DFT results

The reaction N-H* + Ru(tmm)(CO)3 → N-Ru(CO)3(tmm·H)* (Ru(tmm)(CO)3 = tricarbonyl(trimethylenemethane)ruthenium) at a full inhibitor layer of benzotriazole (bound by benzotriazole + NH2* → C6H4N3* + NH3; 3.4 per nm²) on amorphous Si3N4 with 4.3 NH2 and 4.3 NH per nm² (1.16 nm² cell, gas at 10 Pa) was studied in transition-state theory on ωB97M-V//r2SCAN+rVV10 (remark: not checked against measurements; a higher saddle may lie on the way; from a constrained structure, not a true saddle; its edge-sharing tetrahedra may be unusually reactive; one patch of a glass that a learned potential made; the product can fall back, so it assumes a further step that takes 1 s; the slab has a lower form; the true top may be higher; with estimated vibrations), where its log10 of the net turnover frequency in s⁻¹ at 150 °C, neglecting competing reactions equals -31.9, its log10 of the net turnover frequency in s⁻¹ at 250 °C, neglecting competing reactions equals -28.4 and its log10 of the net turnover frequency in s⁻¹ at 350 °C, neglecting competing reactions equals -26.0. Within transition-state theory on rev-vdW-DF2//r2SCAN+rVV10, the reaction Mo(CO)6 → Mo(CO)5* + CO at a full inhibitor layer of benzotriazole (bound by benzotriazole + OH* → C6H4N3* + H2O; 2.1 per nm²) on OH-terminated amorphous SiO$_2$ (4.1 OH nm⁻²) (1.45 nm² cell, gas at 10 Pa) (remark: not checked against measurements; one patch of a glass that a learned potential made; the slab has a lower form; with estimated vibrations) is found to have a log10 of the net turnover frequency in s⁻¹ at 150 °C, neglecting competing reactions of -11.4, a log10 of the net turnover frequency in s⁻¹ at 250 °C, neglecting competing reactions of -9.3 and a log10 of the net turnover frequency in s⁻¹ at 350 °C, neglecting competing reactions of -7.8. Within transition-state theory on r2SCAN+rVV10, the reaction MoCl5 → MoCl4* + Cl* at a full inhibitor layer of (dimethylamino)trimethylsilane (bound by SiMe3(NMe2) → SiC5H14N* + ½ H2; 1.9 per nm²), less one molecule per cell, on bare ruthenium(0001) (1.57 nm² cell, gas at 10 Pa) (remark: not checked against measurements; other bonds change too; the product can fall back, so it assumes a further step that takes 1 s; with estimated vibrations) is found to have a log10 of the net turnover frequency in s⁻¹ at 250 °C, neglecting competing reactions of 1.7, a log10 of the net turnover frequency in s⁻¹ at 400 °C, neglecting competing reactions of 1.5 and a log10 of the net turnover frequency in s⁻¹ at 550 °C, neglecting competing reactions of 1.3.